{"formula": "ALD surface step Rh(CH2CHCH2)3* + H* → Rh(CH2CHCH2)2* + CH3CHCH2* on Rh(211) with 11.2 nm⁻² of preadsorbed H", "case": "1.78 nm² cell", "xc": "rev-vdW-DF2", "remark": "a lower path, on which other bonds change too, may exist; the barrier may be too low, as DFT didn't follow the whole path", "Rh-C distance in the transition state (breaking bond) [Å]": 2.32, "C-H distance in the transition state (forming bond) [Å]": 1.59, "magnitude of the transition state's imaginary frequency (rigid slab) [cm-1]": 887, "net Bader charge on the adsorbate in the transition state [e]": -0.02, "zero-point correction to the forward barrier [eV]": -0.07}